First-principles data

| compound | space group | method | result |
|---|---|---|---|
| Cu$_{3}$Si (tricopper silicide) | Cmmm, orthorhombic | r²SCAN | elastic constant C$_{11}$ 285 GPa; elastic constant C$_{12}$ 150 GPa; elastic constant C$_{13}$ 83.0 GPa; elastic constant C$_{22}$ 181 GPa; elastic constant C$_{23}$ 155 GPa; elastic constant C$_{33}$ 203 GPa |
| In$_{2}$MnAgSe$_{4}$ | Fmm2, orthorhombic | r²SCAN+rVV10 | elastic constant C$_{11}$ 57.5 GPa; elastic constant C$_{12}$ 37.9 GPa; elastic constant C$_{13}$ 30.8 GPa; elastic constant C$_{22}$ 103 GPa; elastic constant C$_{23}$ 54.1 GPa; elastic constant C$_{33}$ 41.0 GPa |
| Zn$_{4}$Au$_{2}$Ni$_{3}$ | C2/m, monoclinic | r²SCAN | elastic constant C$_{46}$ -0.5 GPa |
| WSb$_{2}$S | C2/m, monoclinic | r²SCAN | elastic constant C$_{44}$ 48.4 GPa; elastic constant C$_{55}$ 17.6 GPa; elastic constant C$_{66}$ 21.3 GPa; elastic constant C$_{15}$ -2.7 GPa; elastic constant C$_{25}$ -5.9 GPa; elastic constant C$_{35}$ -10.5 GPa |